Simulation summary

Ti5O8 (space group P1) | r2SCAN | ΔE_f -3.19 eV per atom
zircon-type LuVO4 | HSE06 with spin-orbit coupling | HSE06 direct–fundamental gap difference including SOC 0.00 eV | SOC-induced band gap narrowing (HSE06) 0.00 eV
(210) TaTe4 surface (space group P4/mcc) | r²SCAN+rVV10 | surface energy γ 0.30 J m-2
(100) Ni2GeO4 surface (space group Fd-3m) | r²SCAN+U+rVV10 | ionization potential 6.97 eV
Rb2AgNbSe4 (space group Fddd) | r²SCAN+rVV10 | calculated band gap 2.05 eV
alpha-NiMoO4 | r2SCAN | G 54 GPa | E-modulus 143 GPa
Ti3GaO (space group Cmcm) | r2SCAN | G 82 GPa | E-modulus 211 GPa
CaZn2F6 (space group Pbcn) | r2SCAN | density 4.33 g cm⁻³ | energy relative to the most stable decomposition products 10 meV atom⁻¹ | energy of cohesion 4.25 eV per atom
CeRu2CP (space group Cmcm) | r2SCAN (remark: the magnetic order is undecided) | maximum atomic magnetic moment μ_max 0.66 μB | magnetisation μ_0M 0.00 T | magnitude of the spin polarization at the Fermi level 0.00 % | FM stabilisation energy against the most favourable competing order -3 meV per magnetic atom
(111) Ti3SnC surface (space group Pm-3m) | r2SCAN | workfunction 4.43 eV
InGa2N3 (space group Cmc21) | r2SCAN | B_0 176 GPa
NaSrBO3 (space group P2_1/c) | r2SCAN | calculated min. direct gap 4.60 eV
(101) Ni2N surface (space group Pnnm) | r2SCAN | surface energy γ 0.71 J m-2
L21 Ru2FeSi | r2SCAN | B_0 270 GPa
Si3Te4 (space group R-3m) | r²SCAN+rVV10 | density 5.53 g cm⁻³ | energy relative to the most stable decomposition products 189 meV atom⁻¹ | energy of cohesion 3.38 eV per atom | DOS(E_F) 0.42 per eV per atom
LiRuSn4 (space group I4/mcm) | r²SCAN+rVV10 | B_0 83 GPa
TcFe4 (space group Fmmm) | r2SCAN | mean atomic volume 12.4 Å^3/atom
Hf4ZrC5 (space group I4/m) | PBEsol | B_0 247 GPa
(210) NbRuP surface (space group Pnma) | r2SCAN | workfunction 4.40 eV
(10-10) IrB3 surface (space group P6_3/mmc) | r2SCAN | surface energy γ 1.62 J m-2
AlN (space group Fm-3m) | r2SCAN | ΔE_f -1.46 eV per atom; vs experiment: AlN (hexagonal, P63mc): formation enthalpy = -318 kJ/mol, or -1.648 eV/atom (298 K)
Na2WTe4O12 (space group C2/c) | DD-r²SCANH with spin-orbit coupling | bandgap difference (lowest direct − fundamental, DD-r2SCANH) 0.02 eV
double perovskite Ba2ZnReO6, neutral O vacancy (VO) | r2SCAN | total magnetic moment difference (cell with one vacancy minus perfect cell) 2 μB
(11-1) Cs3BP2 surface (space group C2/c) | band alignment (HSE06, as a correction to r²SCAN+rVV10) (remark: about 0.7 eV less on a face of like energy) | band-edge overpotential for oxygen evolution χ(O₂) at pH 7 (HSE06) -2.17 eV | HSE06 limiting driving force for water splitting at pH 7 on the most stable surface -2.17 eV